DFT results

barium calcium gallium oxide (BaCaGa4O8) [Imm2] / r2SCAN+U, scaled to measurement / r2SCAN+U-derived photon energy of Mn(II) emission: 1.80 eV
magnesium zinc oxide (Mg2ZnO3) [Immm] / r2SCAN+U, scaled to measurement / r2SCAN+U-derived photon energy of Mn(II) emission: 1.70 eV